## sulvanite-type NbCu$_3$Te$_4$, Nb self-interstitial (Nb$_\text{i}$), optimal growth conditions for forming the defect
r2SCAN+rVV10 with HSE06 band edges results
defect formation energy E^f for a mid-gap Fermi level: 2.11 eV